DFT results

Q: What does r²SCAN give for BaMgS2O8 [R-3]?
A: The lowest optical phonon frequency at Γ (imaginary shown as negative) is 97.23 cm-1 and the basal-plane (⊥ c) lattice thermal conductivity at room temperature is 3.127 W/(m·K).